Calculated properties

We ran r²SCAN+rVV10 on a 6-atom Cu cluster on Si(100)-(2×1), with one OH and one H on each dimer, and every OH on the same side of the row (remark: this method missed its lab check; reactions weren't searched for, so a lower one may exist) and found that its ΔE (surface-bond-breaking vs lowest-energy intact configuration) is -1.90 eV. We ran DD-r²SCAN on C on O's site in alpha-Al2O3 (R-3c) (net spin 2 μB at charge 0 and 1 μB at charge -1) and found that its trap level Et − Ev (0/-) is 4.88 eV and its trap depth Ec − Et (0/-) is 5.27 eV. We ran PBEsol on HSE06 geometries on substitutional Mn on the Si site in sinoite (disilicon dinitride oxide) (charge -2, spin 5/2, about C1 symmetry, nucleus: Si with 1 O at 1.64 Å and 3 N at 1.65 to 1.75 Å, 3.07 Å from the atom with the most spin) and found that its integrated spin magnetization in the atom's Voronoi volume is 0.017 electrons. When Mg on Si's site next to Si on N's site in beta-Si3N4 (P63/m) (on the N site with 3 Si neighbours at a mean 1.74 Å, net spin 0 μB at charge -1 and 1 μB at charge -2, in a metastable form at charge -1) is calculated with HSE06, the generalized coordinate change ΔQ, charge states -1/-2 is 3.26 amu^½ Å and the maximum atomic displacement between charge states -1 and -2 is 0.49 angstrom. When O vacancy in the vicinity of the a-In2O3/a-HfO2 interface (a-In2O3 side, 3.7 Å from interface 1, site with 3 In nearest neighbors) is calculated with HSE06 (remark: one site in one model), the total spin magnetic moment (q = +2) is 0.00 Bohr magnetons and the shortest distance between In atoms on opposite sides of the vacancy, charge state +2 is 4.17 angstrom. We ran r²SCAN-D4//ωB97X-D3(BJ) on the formation of SiH(CH2)(CH3)2 and HCl from SiH(CH3)3 and a free Cl atom via gas-phase abstraction and found that its ΔH_rxn at 298 K is -23.0 kJ mol⁻¹. When SiHI2 on tetragonal WSi2(112), Si-terminated, precovered with N(CH3)2 (4.0 nm⁻²) (slab area 1.24 × 10⁻¹⁴ cm² per cell) is calculated with rev-vdW-DF2, the Bader net charge Q_ads is -0.24 e, the ΔΦ_ads is 0.57 eV and the top harmonic vibrational frequency of the adsorbed species is 2135 cm^-1. When a surface Zn atom (bonded to 2 F and 2 O, and to F of the adsorbate; 1.3 Å below the adsorbate-free surface's top heavy atom) beside reacted XeF2 (split into FXe (on O) and F (on Zn)) on fluorinated ZnO(10-10) (wurtzite) with F at 11.9 per nm² (θ = 0.75 nm⁻²) is calculated with r²SCAN ΔSCF on r²SCAN+rVV10 geometries (remark: its lab check passed, but had no case like this; the surface is metastable, as it has a lower form; other products may be lower), the Zn 2p3/2 relative binding energy (substrate line set to zero) is 0.68 eV, the initial-state contribution to the substrate-referenced zinc 2p3/2 binding-energy shift is -0.13 eV and the final-state contribution to the Zn 2p3/2 core-level shift relative to the substrate peak is 0.81 eV. We ran optB86b-vdW on r²SCAN geometries on Pt diffusion via vacancies in Ni2Al3 (P-3m1) (on the Al sublattice, in a pair with one Al vacancy) (remark: not checked against measurements; an upper bound; activation energies built on it missed their lab check) and found that its activation energy for migration within the (001) plane is 1.42 eV, its Em (3D), upper bound is 2.20 eV and its E_saddle,max (solute hops) − E_min (solute–vacancy pair) is 1.27 eV. We ran HSE06+rVV10 on r²SCAN+rVV10 geometries on single Cd atom on Se-deficient freestanding monolayer 1T-HfSe2, one Se atom removed from the top surface (remark: the same calculation in r2SCAN+rVV10 missed its lab check) and found that its adsorption energy at the most stable site, relative to the isolated atom (positive = bound) is 1.36 eV, its transition-state energy for penetration relative to the free atom is 1.52 eV, its most favourable site energy, adatom on the perfect sheet taken as zero is -1.10 eV and its energy of the penetration transition state referenced to the adatom on the pristine sheet is 1.78 eV. When reacted XeF2 (split into Xe (with no bond to the surface) and 2 × F (on Ti)) on TiO2(001) (anatase, hydroxylated, terminal OH at 4.7 nm⁻²) (θ = 0.78 nm⁻²) is calculated with r²SCAN on r²SCAN+rVV10 geometries (remark: the real surface's full reconstruction is left out; other products may be lower), the ΔVL on adsorption with respect to the adsorbate-free substrate is 0.33 eV. When Re-for-Ta substitution in amorphous TaC (avg. over sites) is calculated with r2SCAN (remark: a learned potential made the glass), the Bader charge of Re is 0.57 e, the VB(Re) is 16.3 Å^3, the local magnetic moment of Re is 0 Bohr magnetons and the shortest Re–X distance (X = any atom) is 2.08 angstrom. We ran RPBE on rescaled PBEsol geometries on a suspended 0.47 nm diameter [111]-oriented nanowire of cobalt (Co) (Fm-3m) (10 atoms in one repeat length) (remark: this method missed its lab check on elements' work functions; partly reconstructed from the ideal cut) and found that its work function is 4.00 eV. When AlH(CH3)Cl* dissociation to Al(CH3)Cl* + H* on the RuAl(110) surface exposing both Al and Ru is calculated with optB88-vdW//rev-vdW-DF2 (remark: the same calculation in rev-vdW-DF2 missed its lab check), the barrier height from the adsorbed reactant to the transition state is 0.06 eV and the ETS relative to the gas-phase reactant is -2.77 eV. When the etch step (*Ge)SiH2Cl + HF(g) → *GeH + SiH2ClF(g) (HF breaking the last Si-Ge back bond) on Ge(111) surface with each topmost Ge atom bonded to one H atom (simulation box with 1.25 nm² in-plane area) is calculated with HSE06-D3(BJ)//r²SCAN+rVV10 with a CCSD(T) cluster correction (remark: r2SCAN+rVV10 missed its lab check on barriers), the activation energy from the adsorbed state is 1.81 eV, the E(TS) − E(separated reactants) is 1.63 eV and the E(TS) − E(adsorbed products) is 2.75 eV. When a C atom (in C3H8N; bonded to 2 H, N and C) of reacted Zr(NEtMe)4 (split into C9H24N3Zr (on Mo and O) and C3H8N (on Mo)) on Mo(110) with half a monolayer of O adsorbed at three-fold hollows in a (2×1) pattern (θ = 0.55 nm⁻²) is calculated with r²SCAN+rVV10 (remark: other products may be lower), the bond length d(C-H) is 1.10 angstrom, the bond length d(C-N) is 1.48 angstrom, the length of the C–C bond is 1.52 angstrom and the vertical position with respect to the top non-H surface atom prior to adsorption is 1.7 angstrom. When arsenic on the gallium site near the HfO2/GaAs(110) interface (in GaAs, 7.1 Å off interface 2, lower face (110) of GaAs against HfO2, bonded to 4 As) is calculated with HSE06 (remark: one site in one model; one charge is only metastable; this method missed its lab check; includes rebonding), the trap energy ET − Ev in GaAs band-edge reference, vertical transition -1 → 0 is 1.13 eV, the E(q = 0, geometry of q = -1) − E(q = 0, relaxed geometry) is 0.43 eV and the offset ΔQ of the potential energy minima in the configuration coordinate diagram, 0/-1 is 10.2 amu^½ Å. When gaseous SnClI (name: chloroiodotin) is calculated with binary-encounter-Bethe (BEB) theory on Hartree-Fock orbitals with an ωB97M-V threshold (remark: this method missed its lab check), the maximum total electron-impact ionization cross section is 12.6 Å². We ran r2SCAN on substitutional Mg on the Hf site next to substitutional S on the O site in monoclinic hafnia (most stable geometry for each charge state) (remark: not checked against measurements) and found that its relaxation volume in charge state 0 is 9.6 Å^3, its formation energy sensitivity to equibiaxial tensile strain in the (001) plane for the defect with charge 0, ∂E_form/∂ε is -159 meV/% and its strain derivative of the defect formation energy under uniaxial tension along [100], charge state 0 is -158 meV/%. When an added O atom (bonded to 2 Si at 1.61 to 1.62 Å with an angle of 162°; 2.0 Å into the Si from the interface) at interstitial O (charge 0; 2.0 Å into the Si from the interface) in a stack of SiO2 on Si(110) is calculated with HSE06 (remark: one small model of the interface), the O IAO charge (ground state) is -0.92 e. We ran r2SCAN on substitutional Ge on the Ga site next to substitutional Mn on the Ga site in gallium(III) nitride (GaN) (spin-polarized, total moment 3 μB at charge state +2 and 4 μB at charge state +1) (remark: the pair isn't bound at some charges; from an extrapolated curve; such barriers missed their lab check, and real ones can be far lower) and found that its classical e⁻ capture barrier (CCD curve crossing, q_initial = +2) is 0.71 eV. When the removal of one surface atom as RuBr4(g) on initially bare Ru(10-10), after adsorbing 6.5 Br per nm² (0.92 nm² cell) is calculated with rev-vdW-DF2//r²SCAN+rVV10 (remark: not checked against measurements; an upper bound; its electronic state is in doubt; r2SCAN+rVV10's magnetism here may be an artefact), the removal energy of the most easily removed site found, with surface species providing any ligands is 9.25 eV. We ran r2SCAN on cleavage along the (111) plane of gallium(III) arsenide (GaAs) (F-43m) (split across an interplanar gap of 2.46 Å, exposing gallium on one face and arsenic on the opposite face) (remark: on a k-mesh that may miss the band edges) and found that its theoretical band gap at a rigid opening of 0.15 Å is 0.83 eV, its theoretical band gap at a rigid opening of 0.3 Å is 0.70 eV, its theoretical band gap at a rigid opening of 0.45 Å is 0.55 eV, its theoretical band gap at a rigid opening of 0.6 Å is 0.38 eV, its theoretical band gap at a rigid opening of 0.8 Å is 0.18 eV and its theoretical band gap at a rigid opening of 1.05 Å is 0.00 eV. When adsorbed SF6 on bare Cu(100) (coverage 0.99 per nm², reacted: split into SF3 (unbound) and 3 × F (on Cu), 3 S-F bonds opened) is calculated with vdW-DF2 (remark: the same calculation in r2SCAN+rVV10 missed its lab check; other products may be lower), the energy change on reactive adsorption of the gas-phase molecule (negative if exothermic) is -3.66 eV. We ran transition-state theory on RPBE with PBEsol's prefactor on Mn/V(110), single adatom at a close-packed step (remark: the same calculation in r2SCAN+rVV10 missed its lab check on barriers; functionals disagree on its spin; the prefactor is assumed, and may be tenfold off; only a scale, as the barrier is under 3 kT) and found that its exchange rate per path for step descent at 25 °C is 2.9e+11 s⁻¹, its exchange rate per path for step descent at 100 °C is 4.3e+11 s⁻¹, its exchange rate per path for step descent at 250 °C is 6.9e+11 s⁻¹ and its exchange rate per path for step descent at 400 °C is 9e+11 s⁻¹. We ran ωB97M-V//ωB97X-D3(BJ) on the pre-reactive complex of the abstraction RuF5 + GeH3 → RuF4 + GeH3F in the gas phase (quintet) (remark: not checked against measurements) and found that its ΔH_298 with respect to the isolated reactants is -73.2 kJ mol⁻¹. We ran harmonic transition-state theory on rev-vdW-DF2 on the decomposition of AlH(CH3)2* to Al(CH3)2* + H* over Al/Rh-terminated RhAl(110) in the presence of preadsorbed atomic chlorine (5.9 atoms/nm²) (slab area 1.01 × 10⁻¹⁴ cm² per cell) (remark: this method missed its lab check on clean surfaces' barriers; the layer rearranges into a higher form than its reference, and a lower one may exist) and found that its 300 °C reverse rate constant per site at unit coverages, log10(k/s⁻¹) is 12.8 and its log10 of the probability of reaction per impinging gas molecule at 300 °C, provided the layer does not block it is 0.0. When a Ge dangling bond (backed by three O) near the interface of GeO2 on Ge(001) (3.7 Å into the amorphous GeO2 from interface 2, total charge 0, reaction: Ge• + H2O → Ge-OH + H) is calculated with RPBE (remark: one path at one site in one model; the released atom ends up bonded, not free; the reactants have a lower arrangement; not checked against measurements), the initial-state energy relative to the isolated neutral dangling bond and gas-phase H2O is 0.41 eV. When substitutional Al on the Si site in zirconium orthosilicate (ZrSiO4) (I4_1/amd) (spin-polarized, total moment 2 μB at charge state +1 and 1 μB at charge state 0) is calculated with DD-r²SCAN (remark: the same atoms are lower as another defect; such values missed their lab check), the effective phonon energy ħΩ in charge state +1, along the +1/0 configuration coordinate is 36 meV, the relaxation energy in charge state 0, from the equilibrium geometry of charge state +1 is 1.29 eV, the Huang-Rhys parameter for charge state 0, from the relaxed geometry of charge state +1 is 27 and the effective phonon energy ħΩ in charge state 0, along the +1/0 configuration coordinate is 41 meV. When an O atom (bonded to 4 Zn; 2.49 Å from the defect) at an O vacancy holding two H (charge 0; as two H on metals; the missing O was bonded to 4 Zn; nearest metals Zn at 1.9 Å, Zn at 1.9 Å, Zn at 2.3 Å, Zn at 2.4 Å and Zn at 3.1 Å) in a-In-Zn-O (cation ratio In:Zn = 1:5) is calculated with r2SCAN (remark: such values missed their lab check; a learned potential made the glass), the ¹⁷O quadrupolar coupling constant C_Q is 2.87 MHz and the EFG asymmetry parameter η is 0.71. We ran HSE06 on V_O + F near the HfO2/Si(001) interface (depth 6.5 Å into a-HfO2 above interface 1, the upper Si(001) face) (remark: one site in one model; a lower structure may be missing; not checked against measurements) and found that its F binding energy (positive if bound) relative to interstitial F 6.0 Å into amorphous HfO2, Fermi level at the VBM of Si is 2.25 eV and its F dissociation energy to an interstitial site 6.0 Å into a-HfO2, EF at the silicon midgap (positive if bound) is 2.25 eV. We ran r²SCAN ΔSCF on HSE06 geometries on a C atom (bonded to 1 C at 1.51 Å and 3 Si at 1.95 to 1.99 Å; 1.6 Å from the defect's centre; 2.4 Å into the 4H-SiC from the interface) at a Si vacancy (charge +2; 3.8 Å into the 4H-SiC from the interface) in a stack of SiO2 on (11-20)-oriented SiC (4H polytype) (remark: atoms' shifts narrowly missed their lab check; one small model of the interface; atoms move off their sites) and found that its C 1s CLS vs. the same atom with the defect absent is 1.67 eV.